Task: estimate the DFT (PBEsol) result for B2 YZn (Pm-3m) (-1% biaxial strain parallel to (111)).
Answer: lowest zone-centre optic mode frequency (negative when imaginary) 141.7 cm-1

Task: estimate the SevenNet-l3i5 (machine-learned potential) result for W$_2$IrPt (Pmm2).
Answer: formation energy -0.3 eV per atom

Task: estimate the BLYP result for Ta2W2Mo3 (C2/m) (-0.8% biaxial strain in the (001) plane).
Answer: D(E) averaged from about 0.2 eV below to about 0.2 eV above E$_F$ 0.469 states/eV per atom

Q: What does r2SCAN+rVV10 give for PAs (R3m) (remark: doubtful: it includes the strain energy of another functional's geometry)?
A: The formation energy is 0.1 eV per atom.